compound; symmetry; system; theory; remark; result
CO2 on fully dehydroxylated α-quartz SiO2(0001), closed by siloxane bridges; -; 0.70 intact molecules per nm²; ωB97M-V//r²SCAN+rVV10; not checked against measurements; adsorption energy (negative if bound) -0.22 eV
wurtzite GaN; P63mc; Be on Ga's site, net spin 1 μB at charge 0 and 0 μB at charge -1; HISS; "this level is far from its measurements; such values missed their lab check"; "effective phonon energy ħΩ in charge state 0, along the 0/-1 configuration coordinate 37 meV; structural relaxation energy of the q = -1 state from the atomic positions of the q = 0 state 1.29 eV; mean number of phonons emitted (Huang–Rhys factor) on relaxing in charge state -1 from the charge 0 geometry 25; effective phonon energy ħΩ in charge state -1, along the 0/-1 configuration coordinate 48 meV; 0 K emission peak width (FWHM) for capture of a CBM electron by the 0 charge state 0.45 eV"
bare wurtzite ZnO(10-10); -; ordered monolayer of the thiol C18H38S (R-SH → RS* + H*, R = octadecyl, H* on a surface anion), 3-molecule cell, 4.47 molecules/nm²; BEEF-vdW on rev-vdW-DF2 geometries; not checked against measurements; per-molecule reaction energy ΔEr (from the uncoated surface and gaseous reactant, ΔEr < 0 favorable) -2.56 eV
an O vacancy near the interface of SiO2 on Si0.75Ge0.25(110) strained to Si; -; 5.5 Å into the amorphous SiO2 from interface 2, at a site bonded to 2 Si; HSE06; "one site in one model; not converged with the cell's size; this method missed its lab check"; effective correlation energy U (negative for negative-U behavior), charge state +1 -1.14 eV
Al3Ti; No. 139; migration of a lattice Al atom into a neighboring V_Al site, Al(4d) → equivalent Al(4d) in the Al3Ti-type (D0_22) structure, d = 2.71 Å, jump vector (-0.5, -0.5, 0) in units of a, b, c; LAK + a wind-force scattering model; "the same calculation in r2SCAN missed its lab check; the scattering model may not suit this case; its sign is often wrong in transition metals"; K (= Z*w·ρ, j ∥ jump direction, negative along the electron flow) -129 micro-ohm cm
β-Si3N4(0001) with 6.0 NH2 and 6.0 NH per nm²; -; "C atom (in C4H11NSi; bonded to 3 H and C; one of 2 alike) of the adsorbed product of the step N-SiH2(NEt2)* + H → N-SiH2(NEtCHMe)* + H2 (earlier: SiH2(NEt2)2 binds at N-H and loses NEt2 as HNEt2), coverage 0.67 per nm²"; r²SCAN+rVV10; the product may have lower forms; "d_C-H 1.09 Å; C-C bond distance 1.52 Å; perpendicular height above the outermost heavy atom of the adsorbate-free substrate 3.8 Å"
neutral loss of O2CH on electron ionization of gaseous Rh(O2CH)2 (products: Rh(O2CH)⁺ + O2CH + 2 e⁻); -; -; ωB97M-V//ωB97X-D3(BJ); not checked against measurements; minimum energy thermochemically required for the reaction at 0 K 12.32 eV
the gas-phase ion-pair formation e⁻ + SiCl3(StBu) → SiCl3⁻ + StBu⁺ (rearranged) + e⁻; -; -; r²SCAN-D4//ωB97X-D3(BJ); not checked against measurements; minimum energy thermochemically required for the reaction at 0 K 7.07 eV